Simulation summary

Calculations on neutral Sn on the Pd site (SnPd) in Sr5Pd2Sn (Fmmm) (vs. pure elements, 32 atoms/cell) with r2SCAN-L (remark: doubtful: it includes the strain energy of another functional's geometry) yield a defect formation enthalpy ΔH_f of -0.25 eV.

Calculations on a neutral Y vacancy defect (VY) in Mg3Y3PdGa2 (P31m) (vs. pure elements, 27 atoms/cell) with DFT-LDA (remark: doubtful: it includes the strain energy of another functional's geometry) yield a defect formation enthalpy ΔH_f of 3.50 eV.

Calculations on neutral H at an interstitial site (H_i) in Nb2Cr (I4/mmm) (27-atom supercell, Cr-rich conditions) with MACE-MPA-0 (machine-learned potential) yield a defect formation enthalpy ΔH_f of -0.19 eV.

With r²SCAN, we obtain for neutral Ge on the Al site (Ge_Al) in V6AlGe (Pm-3) (vs. pure elements, 32 atoms/cell) a defect formation enthalpy ΔH_f of -0.80 eV.

Calculations on a neutral V-on-Fe antisite in VFe4Au (F-43m) (24-atom cell, from the pure elements) with OFR2 (remark: doubtful: it includes the strain energy of another functional's geometry) yield a defect formation enthalpy ΔH_f of 0.04 eV.

Calculations on a neutral As vacancy defect (VAs) (site 2 of 3) in ordered Ga0.5Al0.5As0.5Sb0.5 (P1) (vs. pure elements, 36 atoms/cell) with HSE (remark: doubtful: it includes the strain energy of another functional's geometry) yield a defect formation enthalpy ΔH_f of 4.10 eV.

With r²SCAN, we obtain for a neutral Ti vacancy (site 2 of 3) in Rb2Ti6O13 (C2/m) (42-atom cell, from the pure elements) a defect formation enthalpy ΔH_f of 15.56 eV.

Calculations on a neutral Ta vacancy (next to 12 Co, 3 Ta and 1 W) in Ta3WCo8 (P3m1) (36-atom cell, from the pure elements) with GGA-PBEsol yield a defect formation enthalpy ΔH_f of 3.14 eV.

Calculations on a neutral In vacancy (next to 3 Ga, 2 In and 7 Mg) in Mg4In3Ga2 (C2/m) (36-atom cell, from the pure elements) with MACE-MPA-0 (machine-learned potential) yield a defect formation enthalpy ΔH_f of 0.61 eV.

Calculations on neutral Mn on the B site (MnB) (next to 2 B, 2 Co, 4 Fe and 2 Mn) in MnFe6CoB4 (Cmm2) (vs. pure elements, 36 atoms/cell) with r²SCAN (remark: doubtful) yield a defect formation enthalpy ΔH_f of 2.99 eV.

With r²SCAN, we obtain for neutral Tl on the Zr site (TlZr) in Tl2PbZrS4 (C2/c) (vs. pure elements, 32 atoms/cell) a defect formation enthalpy ΔH_f of 5.89 eV.

With GGA-PBEsol, we obtain for a neutral Na vacancy (site 3 of 3) in Na5H4F (R-3m) (30-atom cell, from the pure elements) a defect formation enthalpy ΔH_f of 3.10 eV.